When LiZn2ScS4 (R3m) is calculated with r2SCAN meta-GGA, the shear modulus μ is 22 GPa and the Young modulus is 60 GPa.
We ran r2SCAN meta-GGA on alpha-Sr3(PO4)2 (R-3m) and found that its shear modulus μ is 49 GPa and its Young modulus is 127 GPa.
When Zn3Al2Si3P8 (I-43m) is calculated with LAK, the shear modulus μ is 59 GPa and the Young modulus is 144 GPa.
We ran r2SCAN meta-GGA on NbW2Mn4B4 (I4/mmm) and found that its shear modulus μ is 160 GPa and its Young modulus is 403 GPa.
We ran r2SCAN meta-GGA on KAuO2 (Cmcm) and found that its shear modulus μ is 17 GPa and its Young modulus is 44 GPa.
We ran r²SCAN+rVV10 on Cd4AsPBr2 (I-42m) and found that its shear modulus μ is 12 GPa and its Young modulus is 34 GPa.
When Fe5CoGaGe (P4/mmm) is calculated with r2SCAN meta-GGA, the shear modulus μ is 68 GPa and the Young modulus is 179 GPa.
When Fe3VN4 (P-43m) is calculated with DFT (PBEsol), the shear modulus μ is 38 GPa and the Young modulus is 110 GPa.
When Ti2W2C3 (R-3m) is calculated with r2SCAN meta-GGA, the shear modulus μ is 171.4 GPa and the Young modulus is 432 GPa.
When ScFe10Co5Be32 (F-43m) is calculated with r2SCAN meta-GGA, the shear modulus μ is 145 GPa and the Young modulus is 325 GPa.
When Pb3In4O12 (R3) is calculated with r2SCAN meta-GGA, the shear modulus μ is 53 GPa and the Young modulus is 142 GPa.
When Zr4Sb2O11 (C2/c) is calculated with r2SCAN meta-GGA, the shear modulus μ is 67 GPa and the Young modulus is 170 GPa.
We ran r²SCAN+rVV10 on MgB4O6F2 (P41212) and found that its shear modulus μ is 67 GPa and its Young modulus is 164 GPa.
We ran r2SCAN meta-GGA on Ca3ScTiO6 (R-3c) and found that its shear modulus μ is 70 GPa and its Young modulus is 177 GPa.
We ran r2SCAN meta-GGA on YMn2CmO3Se2 (C222) and found that its shear modulus μ is 33 GPa and its Young modulus is 88 GPa.
When CdMn2S3 (Cc) is calculated with r2SCAN meta-GGA, the shear modulus μ is 18 GPa and the Young modulus is 48 GPa.
When L21 Fe2TiSb is calculated with r2SCAN meta-GGA, the shear modulus μ is 92 GPa and the Young modulus is 230 GPa.
We ran r2SCAN meta-GGA on L12 TiPt3 and found that its shear modulus μ is 119 GPa and its Young modulus is 308 GPa.
We ran r²SCAN+rVV10 on SnS6 (P-1) and found that its shear modulus μ is 7 GPa and its Young modulus is 18 GPa.
We ran r²SCAN+U on MgMn3O4 (P-43m) and found that its shear modulus μ is 33 GPa and its Young modulus is 90 GPa.
We ran r²SCAN+U on MnSiO3 clinopyroxene and found that its shear modulus μ is 48 GPa and its Young modulus is 121 GPa.
We ran r2SCAN meta-GGA on GaSnO3 (R-3) and found that its shear modulus μ is 86 GPa and its Young modulus is 222 GPa.
We ran r2SCAN meta-GGA on KClF6 (R-3) and found that its shear modulus μ is 10 GPa and its Young modulus is 26 GPa.
When MgV3O7 (Pnma) is calculated with r²SCAN+U, the shear modulus μ is 40 GPa and the Young modulus is 104 GPa.